gaseous Hf(MeCp)Me(OMe), name: methoxo(methyl)(methylcyclopentadienyl)hafnium; B2GP-PLYP-D3(BJ)//ωB97X-D3(BJ) (remark: not checked against measurements; more diffuse functions might bind the anion more); adiabatic electron affinity: 0.24 eV; anion vertical detachment energy: 0.28 eV